Simulation summary

## Si: the Si(001) surface with 3 O added, structure 6262d9
PBEsol results
energy relative to the starting structure: -4.78 eV

## HfO2: polar orthorhombic HfO2 with 1 N and 3 H added, and 1 O removed, in charge state −1, structure 2386d2
r2SCAN results
energy relative to the starting structure: -1.29 eV